compound	space group	case	theory	remark	result
amorphous InGaZnO₄ cooled from the melt at 3 K/ps	-	O atom (bonded to 2 In and 1 Zn; 2.51 Å from the defect) at an O vacancy holding two H (charge +2; as one H on metal and a hydroxyl; the missing O was bonded to 2 In and 1 Zn; nearest metals In at 2.1 Å, Zn at 2.1 Å, In at 2.2 Å, Ga at 2.9 Å and Zn at 3.4 Å)	LAK on r2SCAN geometries	such values missed their lab check; a learned potential made the glass; the sign means little, as η is near 1	quadrupole coupling C_Q of ¹⁷O -4.90 MHz
amorphous Al₂O₃ surface with an OH density of 7.2 nm⁻²	-	reaction O-H* + CoCp2 → O-Co(C5H5)* + CpH (CoCp2 = bis(cyclopentadienyl)cobalt), 1.11 nm² cell	HSE06-D3(BJ)//r2SCAN+rVV10	not checked against measurements; one patch of a glass that a learned potential made; the slab has a lower form	reaction energy (from the separated reactants to the adsorbed products) 0.06 eV
gaseous IrMeCl⁻	-	singlet, rearranged, anion of: chloro(methyl)iridium	ωB97X-D3(BJ)	a ground state's spin is unsure	Hirshfeld charge on the Ir atom -0.19 e; Hirshfeld charge on the Cl atom -0.47 e
clean Cu(111) surface after addition of 1.5 F/nm²	-	recoil ejection of Cu from the surface, kick along the outward normal to the Cu atom, which has 9 Cu-Cu and 1 Cu-F bonds to the surface and lies 1.40 Å below the highest atom, 0.66 nm² cell at 0 K	r2SCAN meta-GGA	this method missed its lab check on differences between elements' cohesive energies	frozen-atom removal energy (to take neutral Cu far away with every atom frozen) 4.58 eV
insertion channel of the gas-phase SiH₂ + SiH₃N(CH₃)₂ reaction leading to CH₃N(CH₃)SiH₂SiH₃	-	-	ωB97X-D3(BJ)	-	Hirshfeld charge on the less positive Si at the reaction site in the product 0.19 e; Hirshfeld charge on the more positive Si at the reaction site in the product 0.26 e
CH3CH2CH2 adsorbed on Si-terminated C49-TiSi2(021) (axes a < c < b)	-	-	rev-vdW-DF2	this method missed its lab check	formation energy (against CH4(g) and H2(g)) 0.94 eV
intermediate in the gas-phase exchange of ligands between Rh(CH₂CHCH₂)₃ and AlH(CH₃)₂ to give RhH(CH₂CHCH₂)₂ and Al(CH₂CHCH₂)(CH₃)₂	-	singlet, with both the old and the new bonds	ωB97X-D3(BJ)	-	Al-C distance (bond that the reaction forms) 2.02 Å; Al-C Mayer bond order (bond that the reaction forms) 0.91
gaseous SiF2ClBr	-	name: bromochlorodifluorosilane	r2SCAN-D4//ωB97X-D3(BJ)	this method's mean absolute error is over its lab check's limit	vertical ionization energy 11.38 eV
a shorted capacitor of wurtzite AlN (0001) between Ta(111) electrodes	-	8 cation planes thick, bcc Ta strained to fit the film, abrupt single-domain model	RPBE on r2SCAN+rVV10 geometries	not checked against measurements; an electrode reconstructed	out-of-plane electric field in the film (negative if it opposes the polarization) 0.5 MV/cm
bare TiN(100) slab	-	reaction [C4H9O3P]H* + Hf(NMe2)4 → [C4H9O3P]Hf(NMe2)3* + HNMe2 (Hf(NMe2)4 = tetrakis(dimethylamido)hafnium) at a full inhibitor layer of butylphosphonic acid (bound by BuPO3H2 → PC4H10O3* + ½ H2; 5.6 per nm²), less one molecule per cell,, 1.78 nm² cell, gas at 10 Pa	transition-state theory on r2SCAN+rVV10	not checked against measurements; an unconfirmed saddle; with estimated vibrations	Arrhenius activation energy of the reaction from the adsorbed state (250 °C) 1.42 eV; log10 of the prefactor of the reaction from the adsorbed state in s⁻¹ (250 °C) 7.8; log10 of the rate constant of the reaction from the adsorbed state in s⁻¹ (250 °C) -5.9; log10 of the reverse rate constant in s⁻¹ (250 °C) 12.3; log10 of the reaction probability per collision (250 °C) -20.4
amorphous phase of In-Ga-Zn-O with 1:2:1 cation stoichiometry	-	Zn atom (bonded to 5 O at 1.95 to 2.21 Å), defect-free, quenched sample 2	HSE06 on r2SCAN geometries	such values missed their lab check; a learned potential made the glass	quadrupole coupling C_Q of ⁶⁷Zn -22.9 MHz
the gas-phase dissociation WF4Cl2 → WF4Cl + Cl	-	-	ωB97M-V//ωB97X-D3(BJ)	not checked against measurements	bond dissociation energy at 0 K 2.75 eV
an isolated pair of neutral Si and Ge atoms	-	lowest electronic state found, head-on collision, by centre-of-mass energy	scalar-relativistic CCSD(T)	not checked against measurements	distance of closest approach (at 1 eV) 1.682 Å; distance of closest approach (at 3 eV) 1.595 Å; distance of closest approach (at 10 eV) 1.421 Å; distance of closest approach (at 30 eV) 1.190 Å; distance of closest approach (at 100 eV) 0.910 Å; distance of closest approach (at 300 eV) 0.694 Å
Cl-adsorbed RuAl(110) (θ = 1.0 Cl/nm², initially adsorbate-free surface)	-	1.00 nm² cell	r2SCAN+rVV10	from a provisional projection; r2SCAN+rVV10's magnetism here may be an artefact	mean ICOHP of the intact back bonds to Al before the modification (surface Ru bonded to 1 Cl of the added atoms) -1.94 eV; mean ICOHP of the intact back bonds to Al after the modification (surface Ru bonded to 1 Cl of the added atoms) -1.81 eV
(213̄1) twin boundary of TaN with the WC structure	-	-	LAK + Landauer transport	the same calculation in r2SCAN missed its lab check on pure metals' clean boundaries; sensitive to the cell, as the crystal has few channels	specific resistance 60.5 fΩ m²; mean electron reflection probability 62.9 %; Landauer conductance per area 0.01040 ×10¹⁵ S/m²
reaction CHC(a) → C2(a) + H(a) on RhSi(011) in the MnP structure with Si termination (axes b < a < c)	-	-	r2SCAN+rVV10//rev-vdW-DF2	the same calculation in rev-vdW-DF2 missed its lab check	activation barrier from the adsorbed reactant 1.90 eV
zinc-blende GaP	-	Mo incorporated on the Ga sublattice, charge -1, no free-carrier scattering	HSE06 (partly with r2SCAN force constants) + T-matrix and Boltzmann transport	the same calculation in r2SCAN missed its lab check on dopants that give free carriers; the defect's scattering is probably a little low; from a small supercell, whose images affect the defect strongly	lattice thermal conductivity at 300 K (1e17 defects/cm³) 114 W/(m K); lattice thermal conductivity at 300 K (1e18 defects/cm³) 113 W/(m K); lattice thermal conductivity at 300 K (1e19 defects/cm³) 109 W/(m K); lattice thermal conductivity at 300 K (1e20 defects/cm³) 84.9 W/(m K); lattice thermal conductivity at 300 K (1e21 defects/cm³) 40.6 W/(m K)
cleavage of CH₃CH* into CH₃* and CH* on IrSi(011) terminated by Si (axis convention b < a < c)	-	-	harmonic transition-state theory on r2SCAN+rVV10//rev-vdW-DF2	the same calculation in rev-vdW-DF2 missed its lab check on barriers	log10 of the forward rate constant in s⁻¹ (200 °C) -8.3; log10 of the forward rate constant in s⁻¹ (300 °C) -4.4; log10 of the forward rate constant in s⁻¹ (400 °C) -1.7; log10 of the backward rate constant in s⁻¹ (300 °C, per site at unit coverages) -2.5
bare Rh(111)	-	surface Rh atom (bonded to H and 9 Rh, and to C of the adsorbate; level with the adsorbate-free surface's top heavy atom) beside reacted SiMe3Cl (split into C2H6Si (on Rh), CH3 (on Rh) and Cl (on Rh)), coverage 1.01 per nm²	r2SCAN ΔSCF on r2SCAN+rVV10 geometries	its lab check passed, but had no case like this; other products may be lower	core-level Rh 3d5/2 binding energy (from the Fermi level, calibrated to one measured line) 307.06 eV; core-level Rh 3d5/2 binding-energy shift (relative to the substrate's own line) -0.16 eV; initial-state part of the Rh 3d5/2 shift (relative to the substrate's own line) -0.26 eV; final-state (screening) part of the Rh 3d5/2 shift (relative to the substrate's own line) 0.10 eV
the gas-phase abstraction Pt(MeCp)(CH3)3 + CH3 → Pt(MeCp)(CH2)(CH3)2 + CH4	-	-	ωB97X-D3(BJ)	-	activation entropy at 298 K and 1 bar (from separated reactants, doublet path) -148.6 J/(mol K); zero-point contribution to the activation enthalpy (from separated reactants, doublet path) -1.9 kJ/mol
monoclinic ZrO₂	#14	F interstitial defect, net spin 1 μB at charge 0 and 0 μB at charge -1, in a metastable form at charge -1	HSE06 hybrid DFT	-	mass-weighted displacement ΔQ between the charge states (0/-1) 3.45 amu^½ Å; largest displacement of an atom between the charge states (0/-1) 0.34 Å
SiO2 on Si(001) under 1.5% biaxial tension	-	Si atom (bonded to 1 H at 1.68 Å and 4 Si at 2.35 to 2.51 Å; bonded to the added H; 7.8 Å into the Si from the interface) at interstitial H (charge -1; 8.8 Å into the Si from the interface) in a stack	r2SCAN ΔSCF on HSE06 geometries	atoms' shifts narrowly missed their lab check; one small model of the interface; the frozen core made Si's shifts 12% too large in test molecules	core-level Si 2p binding-energy shift (relative to the mean line inside the Si without the defect) -0.48 eV
hydrogen-passivated (2×1) reconstruction of the germanium (001) surface, outside the reaction site	-	reaction SiH2CH3* → SiH* + CH4(g) (elimination from an adsorbed fragment; the group's CH3 leaves with one of its own H atoms) at the two atoms of one dimer (Ge-SiH2CH3 and Ge-H), 2.56 nm² cell	transition-state theory on r2SCAN+rVV10	not checked against measurements	log10 of the rate constant of crossing the barrier in s⁻¹ (from the start of the path, 300 °C) -10.9; log10 of the rate constant of crossing the barrier in s⁻¹ (from the start of the path, 400 °C) -7.3; log10 of the rate constant of crossing the barrier in s⁻¹ (from the start of the path, 500 °C) -4.6
amorphous phase of In-Ga-Zn-O with 5:1:3 cation stoichiometry	-	Zn atom (bonded to 4 O at 1.98 to 2.04 Å), defect-free, quenched sample 3	HSE06 on r2SCAN geometries	such values missed their lab check; a learned potential made the glass	quadrupole coupling C_Q of ⁶⁷Zn 25.1 MHz